r2SCAN + spin-orbit coupling run on titanium iron silicide TiFe4Si3 (P4/mmm, no. 123) (remark: The undoped crystal's own electrons and holes change the coefficient by 10 μV/K or more up to 10¹⁹ per cm³ at 300 K, up to 10²⁰ at 600 K and up to 10²⁰ at 900 K, and the second set's often at heavier doping and lower temperature too. Those values hang on the gap, and on giving electrons and holes the same relaxation time. HSE06 gives these bands a gap of 1.10 eV) finished: Seebeck coefficient at zero doping and T = 300 K = 214 μV K⁻¹, Seebeck coefficient at zero doping and T = 600 K = 153 μV K⁻¹, Seebeck coefficient at zero doping and T = 900 K = 129 μV K⁻¹
r2SCAN + spin-orbit coupling run on gold phosphide AuP (Imma, no. 74) (remark: The undoped crystal's own electrons and holes change the coefficient by 10 μV/K or more up to 10¹⁸ per cm³ at 600 K and up to 10¹⁹ at 900 K, and the second set's often at heavier doping and lower temperature too. Those values hang on the gap, and on giving electrons and holes the same relaxation time. r2SCAN usually makes a gap too narrow. HSE06 gives these bands a gap of 1.19 eV) finished: intrinsic Seebeck coefficient along the a axis at 600 K = -85 μV K⁻¹, intrinsic Seebeck coefficient along the a axis at 900 K = -59 μV K⁻¹, thermopower S (undoped, b direction, 600 K) = -561 μV K⁻¹, thermopower S (undoped, b direction, 900 K) = -387 μV K⁻¹, c-axis Seebeck coefficient αc (undoped, T = 600 K) = -326 μV K⁻¹, c-axis Seebeck coefficient αc (undoped, T = 900 K) = -236 μV K⁻¹
r2SCAN + spin-orbit coupling run on Bi2Te3-type indium sesquitelluride (remark: The undoped crystal's own electrons and holes change the coefficient by 10 μV/K or more up to 10²¹ per cm³ at 300 K, up to 10²¹ at 600 K and up to 10²¹ at 900 K, and the second set's often at heavier doping and lower temperature too. Those values hang on the overlap, and on giving electrons and holes the same relaxation time. r2SCAN can close a real gap. HSE06 gives these bands no gap) finished: intrinsic Seebeck coefficient along the a axis at room temperature = -5 μV K⁻¹, intrinsic Seebeck coefficient along the a axis at 600 K = -13 μV K⁻¹, intrinsic Seebeck coefficient along the a axis at 900 K = -22 μV K⁻¹, c-axis Seebeck coefficient αc (undoped, T = 300 K) = 13 μV K⁻¹, c-axis Seebeck coefficient αc (undoped, T = 600 K) = 24 μV K⁻¹, c-axis Seebeck coefficient αc (undoped, T = 900 K) = 30 μV K⁻¹
HSE06 + spin-orbit coupling run on magnesium copper arsenide MgCuAs (P4/nmm, no. 129) finished: Seebeck coefficient at zero doping and T = 300 K = 147 μV K⁻¹, Seebeck coefficient at zero doping and T = 600 K = 99 μV K⁻¹, Seebeck coefficient at zero doping and T = 900 K = 73 μV K⁻¹